First-principles data

We ran DFT (r2SCAN) on Mo (Im-3m) (in tension along [110], other stresses relaxed) (remark: past the first instability in r2SCAN) and found that its d(Mo–Mo) (most elongated Mo–Mo bond, tensile strain ε = 22.5%) is 3.129 Å, its d(Mo–Mo) (most elongated Mo–Mo bond, tensile strain ε = 25%) is 3.176 Å, its d(Mo–Mo) (most elongated Mo–Mo bond, tensile strain ε = 27.5%) is 3.223 Å, its d(Mo–Mo) (most elongated Mo–Mo bond, tensile strain ε = 30%) is 3.270 Å, its d(Mo–Mo) (most elongated Mo–Mo bond, tensile strain ε = 32.5%) is 3.317 Å and its d(Mo–Mo) (most elongated Mo–Mo bond, tensile strain ε = 35%) is 3.365 Å.
When the TS of the protolysis TiI4(g) + N2H4(g) → Ti(NH2NH)I3(g) + HI(g) (singlet path, step 1 of 2) is calculated with ωB97X-D3(BJ), the H–I distance (bond formed in the reaction) is 2.30 Å and the Mayer bond order for the hydrogen–iodine bond established in the course of the reaction is 0.30.
When Ni on Ta's site in Ta3N5 (Cmcm) (on the 8f site with 6 N neighbours at a mean 2.09 Å, with the pure elements as reservoirs) is calculated with hybrid DFT (HSE06) (remark: a hybrid suits this metal reservoir poorly; not checked against measurements), the ΔHf (EF = E_VBM + Eg/2) is 6.71 eV, the equilibrium charge state for a mid-gap Fermi level is -3 e, the E_form at the VBM (q = -1) is 8.43 eV, the E_form at the VBM (q = -2) is 9.08 eV and the E_form at the VBM (q = -3) is 10.11 eV.
When the aqueous cleavage of the Ge-Ge bond of GeH2(GeH3)-GeH3 (a cluster model of germanium) by water (helped by F⁻) (3 further explicit waters, etchant at 1 mol/L, direct path with no adduct) is calculated with ωB97M-V/SMD//B3LYP-D4 (remark: this method missed its lab check), the E_elec(RC) rel. to isolated reactants is -26.9 kJ/mol, the electronic energy change from the separated reactants to the intermediate in which the bond is broken and the central atom bears a new group is 96.2 kJ/mol, the electronic energy change from the isolated reactants to transition state 2 (2 transfers of hydrogen) is 109.4 kJ/mol and the electronic energy of the product complex relative to the isolated reactants is -1.7 kJ/mol.
We ran RPBE on r2SCAN geometries on an extra Cu atom in amorphous TaN (relaxed from the largest voids, mean over sites) (remark: the same calculation in r2SCAN missed its lab check; a learned potential made the glass; single hops understate the barrier to diffusion) and found that its Em of the easiest single hop is 1.50 eV and its E_sol at the TS of the minimum-barrier hop (vs. bulk Cu) is 2.66 eV.
When the reaction CH3NC(CH3)O* → CH3C(O)NCH2* + H* on Ni(111) is calculated with rev-vdW-DF2 (remark: not checked against measurements), the reaction energy with each species adsorbed separately is -0.05 eV.
We ran r2SCAN ΔSCF on the nearest metal to an H on metal at an O vacancy holding two H (charge 0) in In-Ga-O in the amorphous phase (In:Ga at. ratio 1:1) (remark: not checked against measurements; a learned potential made the glass; some sites include a lasting rearrangement of the glass) and found that its average Ga 2p binding energy shift for 6 sites occupied by Ga, with respect to the Ga average in the defect-free film is -0.10 eV, its min. ΔBE(Ga 2p) (6 Ga sites, vs. mean Ga BE of the defect-free film) is -0.43 eV, its Ga 2p core-level binding energy shift relative to the Ga average in the defect-free film (maximum over 6 sites where the atom is Ga) is 0.13 eV and its 1σ of the Ga 2p CLS (N = 6 sites with Ga as that atom) is 0.21 eV.
We ran hybrid DFT (HSE06) on a vacancy of In in bixbyite In2O3 (Ia-3) (charge +1, spin 1, on the In site with 6 O at a mean 2.19 Å, about C1 symmetry) (remark: a lower, rearranged state exists; the state is in doubt) and found that its spin population summed over all In atoms is -0.02 electrons and its spin population summed over all O atoms is 2.02 electrons.
When the Au-B pair (AuSi–BSi) in diamond cubic Si (Fd-3m) (charge 0, spin 1, about C1 symmetry, nucleus: Si with 4 Si at 2.35 to 2.39 Å, 3.6 Å from the atom with the most spin) is calculated with r2SCAN on HSE06 geometries (remark: the ground state is unsure; the isotropic part lacks core polarization), the ²⁹Si Fermi contact term is -20.3 MHz and the anisotropic ²⁹Si hyperfine constant b (A∥ = a + 2b) is -3.16 MHz.
We ran ωB97M(2)//PBE0-D3(BJ) on the gas-phase reaction Sn(OMe)4 → SnH(OMe)3 + HCHO (remark: not checked against measurements) and found that its enthalpy of activation at 298 K (one step) is 210.7 kJ/mol.
We ran transition-state theory on HSE06-D3(BJ)//r2SCAN+rVV10 on the reaction O-H* + WF6 → O-WF5* + HF at a full inhibitor layer of bis(dimethylamino)dimethylsilane (bound by SiMe2(NMe2)2 + H* → SiC4H12N* + C2H7N; 1.8 per nm²), less one molecule per cell, on a-Al2O3 (7.2 OH/nm²) (1.11 nm² cell, gas at 10 Pa) (remark: not checked against measurements; one patch of a glass that a learned potential made; other bonds change too; the slab has a lower form; with estimated vibrations) and found that its log10 of the net turnover frequency in s⁻¹ at 250 °C, neglecting competing reactions is 2.0, its log10 of the net turnover frequency in s⁻¹ at 400 °C, neglecting competing reactions is 1.4 and its log10 of the net turnover frequency in s⁻¹ at 550 °C, neglecting competing reactions is 1.1.
When the displacement of one H2O from [Zn(H2O)6]²⁺(aq) by C4H2O4²⁻(aq) to form [Zn(C4H2O4)(H2O)5](aq) (ligand, in any protonation state: maleate) is calculated with PBE0-D3(BJ)/SMD//B3LYP-D4 with 12 explicit outer waters (remark: the same calculation in ωB97M-V/SMD missed its lab check; the method's mean absolute error on like measurements is 2.2 log units), the log10 of the complex formation constant at 25 °C is 7.0.
When the process CoOI2(g) + e⁻ → CoOI(g) + I⁺(g) + 2e⁻ is calculated with B2GP-PLYP-D3(BJ)//ωB97X-D3(BJ) (remark: not checked against measurements; includes a large, rough spin-orbit shift; a ground state's spin is unsure), the thermodynamic energy threshold E_thr at 0 K is 10.95 eV.
We ran DFT (r2SCAN) on an O atom (bonded to 2 Ga and 1 Zn; 3.35 Å from the defect) at an O vacancy holding one H (charge -1; as H on metal; the missing O was bonded to 1 In, 1 Ga and 2 Zn; nearest metals Zn at 1.9 Å, Zn at 1.9 Å, In at 2.5 Å, Ga at 2.9 Å and In at 3.4 Å) in amorphous In-Ga-Zn oxide (In:Ga:Zn = 1:1:2) (remark: not checked against measurements; a learned potential made the glass; it may ionize in a larger cell; metals trap two of the electrons, and in HSE06 such forms are almost never as stable as charge +1; includes a lasting rearrangement of the glass; without the cell's charged background, about 0.2 eV higher per unit of positive charge; with the core hole its sign may differ) and found that its O 1s binding energy shift without final-state effects, relative to the O average in the defect-free film is -0.38 eV and its change in the atom's initial-state O 1s binding energy on introducing the defect is 0.11 eV.
We ran ωB97M-V//r2SCAN+rVV10 on the reaction SiCl2(g) + Cl* → SiCl3* (insertion in a surface bond) at a surface Si atom on Cl-covered Si0.5Ge0.5(001)-2×1, strained to the lattice of Si (−2.0%) (2.36 nm² cell) (remark: not checked against measurements; one random arrangement of the alloy) and found that its adsorption energy before reaction (negative if bound) is -0.33 eV and its energy change on going from the separated reactants to the product is -1.53 eV.
We ran HSE06 (partly with r2SCAN force constants) + T-matrix and Boltzmann transport on F on C's site in 3C-SiC (F-43m) (charge +3, no free-carrier scattering, 1e20 defects/cm³) (remark: the same calculation in r2SCAN missed its lab check on dopants that give free carriers; the defect's scattering is probably a little low; rough, as a distortion around the defect is nearly unstable) and found that its drop in κ_lat at T = 300 K is 58 % and its defect contribution to the thermal resistivity at 300 K is 2.6 m K/kW.